Calculated properties

Ir2CaB2 (space group Fddd) / r2SCAN+rVV10 / E_f: -0.76 eV atom⁻¹
AlLaSi (space group I41md) / r2SCAN+rVV10 / shear modulus G: 61 GPa / Young's modulus: 148 GPa